Computed values

GeSe2 (germanium diselenide) (P6_3/mmc, hexagonal)
functional: DFT-r2SCAN
remark: doubtful: it includes the strain energy of another functional's geometry
total-energy difference E − E_Fdd2: 425.7 meV atom⁻¹